Simulation summary

[GFN1-xTB (tight binding)] Ge5Si11 [Pm]: volume = 22.7 Å³/atom
[DFT-LDA] ThCr2Si2-type LaPd2As2, +2% biaxial strain in the (001) plane: volume = 18.8 Å³/atom
[PBE+D3(BJ)] ZrPtAs2Cl2 [P2/m], at 1.5 GPa: volume = 20.5 Å³/atom
[GFN1-xTB (tight binding)] NbMoS4 [P-6m2]: volume = 17.0 Å³/atom
[SevenNet-0 (machine-learned potential)] CoNiGeSi [Pmm2], -1% biaxial strain in the (100) plane: volume = 12.2 Å³/atom
[DFT (PBEsol)] Ti2AlN4 [Fd-3m], at 9 GPa: volume = 10.1 Å³/atom
[r2SCAN meta-GGA] Ba2SrHf3O9 [Cmmm], at 5 GPa: volume = 13.9 Å³/atom
[PET-OMat-S (machine-learned potential)] Ta3Ru2Al3 [Pmm2]: volume = 15.8 Å³/atom